{"formula": "N2H4 adsorbed on Ru(10-15) precovered with 0.6 cymene per nm²", "case": "1.69 nm² cell, cymene: p-cymene", "xc": "rev-vdW-DF2", "remark": "this method missed its lab check on clean surfaces; the search may have missed a lower arrangement of the layer; the clean surface's cell may differ in width", "ΔE_ads relative to the clean surface (positive = weaker adsorption) [eV]": 0.13}
{"formula": "SiHCl3 on Si-terminated CoSi2(111) with 3.4 acac nm⁻² preadsorbed", "case": "1.49 nm² cell, acac: acetylacetonate", "xc": "r2SCAN+rVV10//rev-vdW-DF2", "remark": "the same calculation in rev-vdW-DF2 missed its lab check on clean surfaces; the layer rearranges into a lower form than its reference; the layer has a lower arrangement that the search missed; the clean surface's cell may differ in width", "ΔE_ads relative to the clean surface (positive = weaker adsorption) [eV]": 0.06}
{"formula": "Mo((CH3)3CN)2Cl2 adsorbed on Mo(110) precovered with 9.1 NH per nm²", "case": "surface cell area 1.75 nm²", "xc": "r2SCAN+rVV10//rev-vdW-DF2", "remark": "the same calculation in rev-vdW-DF2 missed its lab check on clean surfaces; the layer rearranges into a higher form than its reference, and a lower one may exist; an adsorbed state may be short-lived; it may split as it lands; the layer has a lower arrangement that the search missed", "ΔE_ads relative to the clean surface (positive = weaker adsorption) [eV]": 2.05}
{"formula": "Rh(Me-amd)(CO)2 adsorbed on Rh(111) precovered with 10.2 O per nm²", "case": "1.57 nm² cell, Me-amd: N,N'-dimethylacetamidinate", "xc": "optB88-vdW//rev-vdW-DF2", "remark": "the same calculation in rev-vdW-DF2 missed its lab check on clean surfaces; a ligand is bound by another atom than usual", "ΔE_ads relative to the clean surface (positive = weaker adsorption) [eV]": 1.56}
{"formula": "CH3O on MeCp-covered Ir(211) (MeCp coverage 1.6 nm⁻²)", "case": "surface cell area 1.82 nm²", "xc": "RPBE//rev-vdW-DF2", "remark": "the same calculation in rev-vdW-DF2 missed its lab check on clean surfaces; the clean surface's cell may differ in width", "ΔE_ads relative to the clean surface (positive = weaker adsorption) [eV]": 0.20}
{"formula": "Al(CH3)2 adsorbed on Al/Sc-terminated Al3Sc(111) precovered with 2.5 (MeCp) per nm²", "case": "2.03 nm² cell", "xc": "optB88-vdW//rev-vdW-DF2", "remark": "the same calculation in rev-vdW-DF2 missed its lab check on clean surfaces; the surface itself rearranges; may include a further rebuilding of the surface; the clean surface's cell may differ in width", "ΔE_ads relative to the clean surface (positive = weaker adsorption) [eV]": 0.43}
{"formula": "adsorbed HI on CoSi(100) (mixed Co/Si termination, I precoverage 6.0 nm⁻²)", "case": "surface cell area 1.17 nm²", "xc": "rev-vdW-DF2", "remark": "this method missed its lab check on clean surfaces; it binds differently on the clean surface", "ΔE_ads relative to the clean surface (positive = weaker adsorption) [eV]": 0.46}
{"formula": "Ni(PF3)4 adsorbed on Ni/Si-terminated NiSi(111) precovered with 7.8 Ni per nm²", "case": "1.54 nm² cell", "xc": "RPBE//rev-vdW-DF2", "remark": "the same calculation in rev-vdW-DF2 missed its lab check on clean surfaces; an adsorbed state may be short-lived; it binds differently on the clean surface", "ΔE_ads relative to the clean surface (positive = weaker adsorption) [eV]": 0.62}
{"formula": "AlH(CH3)2 on RuAl(100), Al termination, precovered with 3.1 (Cp) per nm²", "case": "surface cell area 1.61 nm²", "xc": "RPBE//rev-vdW-DF2", "remark": "the same calculation in rev-vdW-DF2 missed its lab check on clean surfaces; an adsorbed state may be short-lived; the clean surface's cell may differ in width; it binds differently on the clean surface", "ΔE_ads relative to the clean surface (positive = weaker adsorption) [eV]": 1.17}
{"formula": "SiHCl3 on Si-terminated Mo3Si(110) with 14.8 F atoms per nm² preadsorbed", "case": "surface cell area 1.35 nm²", "xc": "rev-vdW-DF2", "remark": "this method missed its lab check on clean surfaces; the surface itself rearranges; the layer rearranges into a lower form than its reference; may include a further rebuilding of the surface; it binds differently on the clean surface", "ΔE_ads relative to the clean surface (positive = weaker adsorption) [eV]": 0.18}